Formula  Case  Method  Remark  Oxygen-17 quadrupolar coupling C_Q [MHz]
amorphous InGaZnO₄ quenched at 270 K/ps  O atom (bonded to 1 In, 1 Ga and 2 Zn; to 1 In, 1 Ga and 1 Zn without the defect; 2.50 Å from the defect) at interstitial H (charge -1; as H on metal; nearest metals Zn at 1.7 Å, In at 1.8 Å, Ga at 2.5 Å, Zn at 3.3 Å and Zn at 3.3 Å)  LAK on r2SCAN geometries  such values missed their lab check; a learned potential made the glass; usually not the lowest form at this charge  4.09